r²SCAN on HSE06 geometries run on m-hafnia, magnesium–tantalum defect pair (Mg_Hf–Ta_Hf), charge -2, spin 1/2, about C1 symmetry, nucleus: O with 1 Ta at 1.98 Å, 1 Hf at 2.00 Å and 1 Mg at 2.04 Å, 1.98 Å from the atom with the most spin finished: e²qQ/h for ¹⁷O = 1.30 MHz, Voronoi spin population of the atom = 0.011 electrons